Calculations on monoclinic AuNaPbS₂ (P2/c) with r2SCAN+rVV10 yield an average partial charge on sodium by Bader partitioning of 0.85 e, an average partial charge on lead by Bader partitioning of 1.08 e, an average partial charge on gold by Bader partitioning of -0.13 e and an average partial charge on sulfur by Bader partitioning of -0.90 e.

With r2SCAN+rVV10, we obtain for orthorhombic Ag₃F₈Ta (C222) an average partial charge on silver by Bader partitioning of 0.75 e, an average partial charge on tantalum by Bader partitioning of 3.28 e and an average partial charge on fluorine by Bader partitioning of -0.69 e.